Calculated properties

r²SCAN predicts that WNiIr2 intermetallic (#139) has an atomisation energy per atom including spin-orbit effects of 6.49 eV atom⁻¹.
r²SCAN predicts that the platinum scandium chloride PtSc7Cl12 (#148) has an atomisation energy per atom including spin-orbit effects of 4.56 eV atom⁻¹.
r²SCAN gives lithium hexahydroxoplatinate(IV) (#14) an atomisation energy per atom including spin-orbit effects of 3.87 eV atom⁻¹.
r²SCAN predicts that the lithium tantalum oxide Li8Ta2O9 (#2) has an atomisation energy per atom including spin-orbit effects of 5.42 eV atom⁻¹.